Simulation summary

diamond(111), with one H on each top C atom, ordered monolayer of the alkene C8H8 (C-H* + R-CH=CH2 → C-CH2CH2R*, R = phenyl), 5.21 molecules per nm², 2 per cell | optB88-vdW on rev-vdW-DF2 geometries (remark: this kind of calculation missed its lab check; such changes were mostly too negative) | change in work function on coating (the step in the vacuum level, with no band bending): -0.29 eV
pristine (001) facet of monoclinic-phase WO3, ordered monolayer of the phosphonic acid C11H23O3P (R-PO(OH)2 → RPO3H* + H*, R = undec-10-enyl, H* on a surface anion), grafting density 3.69 molecules/nm², 2 per simulation cell | optB88-vdW on rev-vdW-DF2 geometries (remark: this kind of calculation missed its lab check; such changes were mostly too negative; protons moved, so the layer isn't quite the equation's product) | change in work function on coating (the step in the vacuum level, with no band bending): -1.77 eV
adsorbate-free Ag(111) surface, ordered monolayer of the thiol C12H23F3S (R-SH → RS* + ½ H2, R = 12,12,12-trifluorododecyl), grafting density 3.47 molecules/nm², 1 per simulation cell | BEEF-vdW on rev-vdW-DF2 geometries (remark: this kind of calculation missed its lab check; without the metal adatoms that real thiolates bind; such changes were mostly too negative) | change in work function on coating: 0.62 eV
adsorbate-free rutile-type TiO2(110), ordered monolayer of the sulfonic acid C4H10O3S (R-SO3H → RSO3* + H*, R = butyl, H* on a surface anion), grafting density 5.23 molecules/nm², 2 per simulation cell | optB88-vdW on rev-vdW-DF2 geometries (remark: this kind of calculation missed its lab check; sensitive to the slab's thickness; such changes were mostly too negative; not every molecule is bonded to the surface; protons moved, so the layer isn't quite the equation's product) | change in work function on coating (the step in the vacuum level, with no band bending): -1.29 eV
bare Pt(111), ordered monolayer of the alcohol C8H18O (R-OH → RO* + ½ H2, R = octyl), 5 molecules per nm², 1 per cell | BEEF-vdW on rev-vdW-DF2 geometries (remark: this kind of calculation missed its lab check; such changes were mostly too negative) | change in work function on coating: -1.08 eV
bare TiN(100), ordered monolayer of the alkyne C12H5F17 (R-C≡CH → RCC* + ½ H2, R = 1H,1H,2H,2H-perfluorodecyl), 3.2 molecules per nm², 2 per cell | optB88-vdW on rev-vdW-DF2 geometries (remark: this kind of calculation missed its lab check; such changes were mostly too negative; noisy by about 0.05 eV) | change in work function on coating: 2.30 eV
bare RuO2(110), ordered monolayer of the carboxylic acid C7H6O2 (R-COOH → RCOO* + H*, R = phenyl, H* on a surface anion), 2.55 molecules per nm², 1 per cell | optB88-vdW on rev-vdW-DF2 geometries (remark: this kind of calculation missed its lab check; r2SCAN+rVV10's magnetism here may be an artefact; such changes were mostly too negative; noisy by about 0.05 eV; without spin, though the layer may be magnetic) | change in work function on coating: -1.38 eV
bare (110) surface of RuAl, ordered monolayer of the carboxylic acid C12H24O3 (R-COOH → RCOO* + ½ H2, R = 11-hydroxyundecyl), grafting density 3.99 molecules/nm², 1 per simulation cell | r²SCAN+rVV10 on rev-vdW-DF2 geometries (remark: this kind of calculation missed its lab check; r2SCAN+rVV10's magnetism here may be an artefact; such changes were mostly too negative) | change in work function on coating: -1.09 eV
bare Au(111), ordered monolayer of the sulfonic acid C10H5F17O3S (R-SO3H → RSO3* + ½ H2, R = 1H,1H,2H,2H-perfluorodecyl), 3.43 molecules per nm², 1 per cell | optB88-vdW on rev-vdW-DF2 geometries (remark: this kind of calculation missed its lab check; such changes were mostly too negative; noisy by about 0.05 eV; without the herringbone reconstruction) | change in work function on coating: 1.33 eV
adsorbate-free Mo(110) surface, ordered monolayer of the carboxylic acid C7H5F9O2 (R-COOH → RCOO* + ½ H2, R = 1H,1H,2H,2H-perfluorohexyl), grafting density 2.38 molecules/nm², 1 per simulation cell | rev-vdW-DF2 (remark: this kind of calculation missed its lab check; such changes were mostly too negative; a carboxylate has bent over, and binds through its carbon too) | change in work function on coating: 0.43 eV
bare (10-10) surface of AlN, ordered monolayer of the phosphonic acid C12H27O3P (R-PO(OH)2 → RPO3H* + H*, R = dodecyl, H* on a surface anion), grafting density 4.32 molecules/nm², 2 per simulation cell | r²SCAN+rVV10 on rev-vdW-DF2 geometries (remark: this kind of calculation missed its lab check; such changes were mostly too negative; protons moved, so the layer isn't quite the equation's product; the molecules pull a cation off the surface, and may etch it) | change in work function on coating (the step in the vacuum level, with no band bending): -0.69 eV
adsorbate-free Ir(111) surface, ordered monolayer of the phosphonic acid C12H24F3O3P (R-PO(OH)2 → RPO3H* + ½ H2, R = 12,12,12-trifluorododecyl), grafting density 3.14 molecules/nm², 1 per simulation cell | optB88-vdW on rev-vdW-DF2 geometries (remark: this kind of calculation missed its lab check; such changes were mostly too negative; noisy by about 0.05 eV) | change in work function on coating: -1.23 eV
bare β-Mo2N(001), ordered monolayer of the thiol C18H38S (R-SH → RS* + ½ H2, R = octadecyl), 3.69 molecules per nm², 2 per cell | BEEF-vdW on rev-vdW-DF2 geometries (remark: this kind of calculation missed its lab check; r2SCAN+rVV10's magnetism here may be an artefact; such changes were mostly too negative) | change in work function on coating: -0.81 eV
adsorbate-free Ru(0001) surface, ordered monolayer of the alkyne C12H5F17 (R-C≡CH → RCC* + ½ H2, R = 1H,1H,2H,2H-perfluorodecyl), grafting density 2.27 molecules/nm², 1 per simulation cell | optB88-vdW on rev-vdW-DF2 geometries (remark: this kind of calculation missed its lab check; such changes were mostly too negative; noisy by about 0.05 eV) | change in work function on coating: 0.25 eV
adsorbate-free Pd(111) surface, ordered monolayer of the amine C12H27N (R-NH2 → RNH2*, R = dodecyl), grafting density 3.81 molecules/nm², 1 per simulation cell | optB88-vdW on rev-vdW-DF2 geometries (remark: this kind of calculation missed its lab check; r2SCAN+rVV10's magnetism here may be an artefact; such changes were mostly too negative; noisy by about 0.05 eV) | change in work function on coating: -2.74 eV
adsorbate-free Co(0001) surface, ordered monolayer of the thiol C12H26S (R-SH → RS* + ½ H2, R = dodecyl), grafting density 4.76 molecules/nm², 1 per simulation cell | r²SCAN+rVV10 on rev-vdW-DF2 geometries (remark: this kind of calculation missed its lab check; such changes were mostly too negative) | change in work function on coating: -1.99 eV
bare monoclinic HfO2(-111), ordered monolayer of the carboxylic acid C8H8O2 (R-COOH → RCOO* + H*, R = benzyl, H* on a surface anion), 2.29 molecules per nm², 1 per cell | r²SCAN+rVV10 on rev-vdW-DF2 geometries (remark: this kind of calculation missed its lab check; such changes were mostly too negative) | change in work function on coating (the step in the vacuum level, with no band bending): -1.31 eV
bare (10-10) surface of GaN, ordered monolayer of the alcohol C18H38O (R-OH → RO* + H*, R = octadecyl, H* on a surface anion), grafting density 4.06 molecules/nm², 2 per simulation cell | optB88-vdW on rev-vdW-DF2 geometries (remark: this kind of calculation missed its lab check; such changes were mostly too negative) | change in work function on coating (the step in the vacuum level, with no band bending): -0.35 eV
(111) face of Ge with one Ge–H bond per top-layer atom, ordered monolayer of the alkene C20H40 (Ge-H* + R-CH=CH2 → Ge-CH2CH2R*, R = octadecyl), grafting density 4.81 molecules/nm², 2 per simulation cell | r²SCAN+rVV10 on rev-vdW-DF2 geometries (remark: this kind of calculation missed its lab check; such changes were mostly too negative) | change in work function on coating (the step in the vacuum level, with no band bending): -0.90 eV
bare (100) surface of ZrN, ordered monolayer of the carboxylic acid C5H10O2 (R-COOH → RCOO* + ½ H2, R = butyl), grafting density 3.82 molecules/nm², 2 per simulation cell | BEEF-vdW on rev-vdW-DF2 geometries (remark: this kind of calculation missed its lab check; such changes were mostly too negative) | change in work function on coating: 0.25 eV
bare Cu(110), ordered monolayer of the phosphonic acid C6H7O3P (R-PO(OH)2 → RPO3H* + ½ H2, R = phenyl), 3.72 molecules per nm², 1 per cell | optB88-vdW on rev-vdW-DF2 geometries (remark: this kind of calculation missed its lab check; such changes were mostly too negative; noisy by about 0.05 eV; a thicker slab binds a little more weakly) | change in work function on coating: -1.02 eV
pristine (-111) facet of monoclinic-phase ZrO2, ordered monolayer of the sulfonic acid C6H6O3S (R-SO3H → RSO3* + H*, R = phenyl, H* on a surface anion), grafting density 2.25 molecules/nm², 1 per simulation cell | rev-vdW-DF2 (remark: this kind of calculation missed its lab check; such changes were mostly too negative) | change in work function on coating (the step in the vacuum level, with no band bending): -0.14 eV
bare Ta(110), ordered monolayer of the amine C8H19N (R-NH2 → RNH2*, R = octyl), 3.72 molecules per nm², 2 per cell | BEEF-vdW on rev-vdW-DF2 geometries (remark: this kind of calculation missed its lab check; such changes were mostly too negative) | change in work function on coating: -2.54 eV
bare tetragonal SrTiO3(001), SrO-ended, ordered monolayer of C6H6O (R-OH → RO* + H*, R = phenyl, H* on a surface anion), grafting density 2.2 molecules/nm², 2 per simulation cell | optB88-vdW on rev-vdW-DF2 geometries (remark: this kind of calculation missed its lab check; such changes were mostly too negative) | change in work function on coating (the step in the vacuum level, with no band bending): 1.70 eV